We ran r2SCAN on rhombohedral Ti3BO (R-3m) and found that its net magnetization is 0.00 μ_B/atom.
We ran r2SCAN on hexagonal Mn3CoRu4 (P63/mmc) and found that its net magnetization is 0.00 μ_B/atom.
When cubic germanium phosphide (GeP) (Fm-3m) is calculated with r2SCAN+rVV10, the net magnetization is 0.00 μ_B/atom.
We ran r2SCAN on monoclinic Rb2CuVO4 (C2/m) and found that its net magnetization is 0.00 μ_B/atom.
We ran r2SCAN on cubic Ni6PdPt (Fm-3m) and found that its net magnetization is 0.68 μ_B/atom.
When tetragonal CeNb2Sb4 (P4/mmm) is calculated with r2SCAN+rVV10 (remark: the magnetic order is undecided), the net magnetization is 0.04 μ_B/atom.
We ran r2SCAN on monoclinic Ba9B60O20 (P21) and found that its net magnetization is 0.00 μ_B/atom.
When orthorhombic Sn7Ge3 (Imm2) is calculated with r2SCAN, the net magnetization is 0.00 μ_B/atom.
When La2MgGeO6 (R3) is calculated with r2SCAN+U, the net magnetization is 0.00 μ_B/atom.
When trigonal Al4Ge3SiSe4 (P3m1) is calculated with r2SCAN+rVV10, the net magnetization is 0.00 μ_B/atom.
When tetragonal LiAgFe2Te4 (I-4) is calculated with r2SCAN+rVV10, the net magnetization is 0.00 μ_B/atom.
We ran r2SCAN+rVV10 on WRh3As5 (P21/c) and found that its net magnetization is 0.00 μ_B/atom.
When trigonal BaSn2AsN (P-3m1) is calculated with r2SCAN, the net magnetization is 0.00 μ_B/atom.
When InIrO (P21/c) is calculated with r2SCAN, the net magnetization is 0.00 μ_B/atom.
We ran r2SCAN on triclinic BaLaSn2N3 (P1) and found that its net magnetization is 0.00 μ_B/atom.
When cubic Mn8Co16Si7B (Fm-3m) is calculated with r2SCAN, the net magnetization is 1.22 μ_B/atom.
When monoclinic SiTeSe (P21/c) is calculated with r2SCAN+rVV10, the net magnetization is 0.00 μ_B/atom.
When rhombohedral Cs8AuTl6In5 (R-3c) is calculated with r2SCAN+rVV10, the net magnetization is 0.00 μ_B/atom.
When Mg5(BO3)3F (Pnma) is calculated with r2SCAN, the net magnetization is 0.00 μ_B/atom.
We ran r2SCAN on tetragonal Mn4Sn (I4/m) and found that its net magnetization is 0.00 μ_B/atom.
We ran r2SCAN on PaP (Fm-3m) and found that its net magnetization is 0.00 μ_B/atom.
When antiperovskite rubidium auride oxide (Pm-3m) is calculated with r2SCAN, the net magnetization is 0.00 μ_B/atom.
We ran r2SCAN on cubic CrAl (Pm-3m) and found that its net magnetization is 0.00 μ_B/atom.
When tetragonal Nb2V4InSn (P4/mmm) is calculated with PBEsol, the net magnetization is 0.00 μ_B/atom.